PtCu3 in Pm-3m, +2% biaxial strain in the (110) plane, other dimensions held | DFT (LDA) (remark: doubtful) | Fermi velocity averaged over the Fermi surface: 5.225 10⁵ m/s